First-principles data

According to DFT (r2SCAN), AgIrF$_7$ in Pnma has a hydrostatic pressure coefficient of the energy gap of 68.5 meV/GPa, a calculated band gap volume deformation potential of -1.24 eV, a calculated derivative of the smallest direct gap with respect to ln V of -1.03 eV, a volume dependence of the magnetic moment, ∂ln m/∂ln V of -0.15 and an inverse volume compressibility of 18.1 GPa.
At the r²SCAN+rVV10 level, Hf$_3$Te$_4$ in P6$_3$/m shows an enthalpy of formation of -0.9 eV atom⁻¹.
At the DFT (r2SCAN) level, Rb2Rh3S4 in Fmmm shows a ΔE$_{hull}$ of 0.0 meV per atom, a cohesive energy (E$_{coh}$) of 4.13 eV atom⁻¹ and a density of 4.66 g/cc.
According to DFT (r2SCAN), CaPdCuGe2 in I-4m2 has a shear modulus G of 35.4 GPa, a Young's modulus of elasticity of 94.2 GPa, a Poisson coefficient of 0.33, a density of 6.53 g/cc, an inverse volume compressibility of 91.7 GPa and a universal anisotropy factor A$_U$ of 0.33.
At the DFT (r2SCAN) level, ZrRh$_4$Zn$_3$ in P4/mmm shows a Zr 4d electron count per atom (filled states) of 3.0, a DOS-weighted average of E − E$_F$ over occupied Zr 4d states of -2.95 eV, a Rh 4d electron count per atom (filled states) of 8.6, a DOS-weighted average of E − E$_F$ over occupied Rh 4d states of -2.26 eV, a Zn 3d electron count per atom (filled states) of 10 and a DOS-weighted average of E − E$_F$ over occupied Zn 3d states of -6.84 eV.
At the DFT (r2SCAN) level, NbMn$_4$P$_2$ in P4$_2$/mnm shows a reflectance at 450 nm of 53 %, a reflectance at 550 nm of 52 %, a reflectance at 633 nm of 54 % and a reflectance at 650 nm of 54 %.
According to DFT (r2SCAN), Sc2Mg2Ni in I4/mmm has a width of the hyperbolic frequency range of 0.00 eV and a ⟨ε$_2$^inter⟩ (800–2500 nm) of 34.
According to DFT (r2SCAN), Ca$_2$Cu$_4$AgGe$_3$ in P$\bar{4}$m2 has an ε$_1$ at 633 nm of -9.6 and an Im(ε) at 633 nm of 11.
According to hybrid DFT (HSE06), CoSn$_3$(PO$_4$)$_4$ in Pm has a highest Co on-site moment magnitude within atom-centered spheres of 2.63 μB.
At the DFT (r2SCAN) level, the 119Sn nuclear gamma resonance (NGR) spectrum of Ti$_4$Co$_7$Sn$_6$ in R$\bar{3}$m shows an average Mössbauer isomer shift (IS) referenced to CaSnO$_3$ or SnO$_2$ of 1.64 mm/s.
At the hybrid DFT (HSE06) level, K$_2$Sr$_3$Mn$_2$(P$_2$O$_7$)$_3$ in P2$_1$ shows a calculated smallest direct band-gap energy E$_g$,dir of 5.51 eV.
According to r²SCAN+rVV10, Tb$_4$SiBr$_6$ in Pbam has a Fermi-level DOS projected onto Tb 5d orbitals (per eV per Tb atom) of 0.70, a Fermi-level DOS projected onto Si 3p orbitals (per eV per Si atom) of 0.054 and a Fermi-level DOS projected onto Br 4p orbitals (per eV per Br atom) of 0.038.
According to DFT (r2SCAN), Ti$_6$FeAs$_2$ in P$\bar{6}$2m has a mean Bader basin volume V$_{Bader}$ of Ti of 11.9 Å^3, a mean Bader basin volume V$_{Bader}$ of Fe of 21.3 Å^3 and a mean Bader basin volume V$_{Bader}$ of As of 23.4 Å^3.
At the r²SCAN+rVV10 level, LiAgPuBr$_6$ in P$\bar{3}$1c shows a calculated E$_g$ of 0.5 eV.
At the DFT (r2SCAN) level, V3Ga2Al in Cmmm shows a Fermi-level DOS projected onto V 3d orbitals (per eV per V atom) of 0.80, a Fermi-level DOS projected onto Ga 4s orbitals (per eV per Ga atom) of 0.012, a Fermi-level DOS projected onto Ga 4p orbitals (per eV per Ga atom) of 0.16 and a Fermi-level DOS projected onto Al 3p orbitals (per eV per Al atom) of 0.14.
According to r²SCAN+rVV10, AcPdSb in P63/mmc has a ρλ product along the least favorable axis of 325 ×10⁻¹⁶ Ω m².